DFT results

GePt<sub>3</sub> (space group I4/mcm), at 9 GPa; DFT-LDA (remark: doubtful: the average over energy may be far from the value at the Fermi level itself, and can even change the other way); density of states within about 0.2 eV of the Fermi level: 0.248 states/eV per atom
BMn (space group I4<sub>1</sub>/amd); HISS; density of states within about 0.2 eV of the Fermi level: 0.159 states/eV per atom; spin polarisation near the Fermi level: -30.79 %; largest spin moment on one atom: 3.663 μB
Al<sub>5</sub>Co<sub>2</sub>Ni<sub>2</sub>Ru (space group P4mm); WC; density of states within about 0.2 eV of the Fermi level: 0.448 states/eV per atom; spin polarisation near the Fermi level: 7.44 %; largest spin moment on one atom: 0.340 μB
BaIn<sub>2</sub>Mn<sub>2</sub> (space group I4/mmm); vdW-DF-cx; density of states within about 0.2 eV of the Fermi level: 1.100 states/eV per atom; largest spin moment on one atom: 3.712 μB